Computed values

crystal & functional & remark & effective work function [eV] \\
\hline
crystalline MoSc electrode on a-Al₂O₃ & DFT (r2SCAN) & a learned potential made the glass; this method failed its lab check & 3.596 \\
largely disordered IrMg electrode on a-HfO₂, interfacial oxygen 4.5 nm⁻² & DFT (r2SCAN) & a learned potential made the glass; this method failed its lab check & 4.244 \\